Simulation summary

crystal	symmetry	system	method	remark	result
Ba₂AgWO₆	I4/m	-	DFT (r2SCAN)	the magnetic order is undecided	highest magnetic moment on any atom 0.35 Bohr magnetons; magnetization 0.06 T; magnitude of the spin polarization at the Fermi level 45 %; E(lowest non-FM order) − E(FM) 0.0 meV per magnetic atom
RhAuIn₃	P3m1	-	DFT (r2SCAN)	-	shear elastic modulus 42 GPa; Young modulus 112 GPa
Li3Hf9Ni3Pd5PtAl3Sn6	Cm	-	DFT (r2SCAN)	-	bulk modulus B_0 134 GPa
Pd₄InAl	Pmn2₁	(120) face	DFT (r2SCAN)	on (120), with the saddle 0.19 eV below the gas	r2SCAN H₂(g) dissociative chemisorption barrier 0 eV
Ni₆RuZn	I4₁/amd	(001) face	DFT (r2SCAN)	-	E_surf 2.44 J m⁻²
Cs₃W₂Si₂N₈	Pmm2	(100) face	DFT (r2SCAN)	perhaps lowered by a distortion	E_surf 0.72 J m⁻²
La₃Co₄Si₄I	I4̄m2	-	DFT (r2SCAN)	-	E_f -0.79 eV atom⁻¹
LaIrIn	Pnma	(210) face	DFT (r2SCAN)	-	r²SCAN adsorption energy E_ads of molecularly adsorbed CH₄ -0.20 eV